Simulation summary

RbZnSb in P63/mmc was studied in PET-MAD-S 1.6 (machine-learned potential), where its compression modulus equals 27 GPa.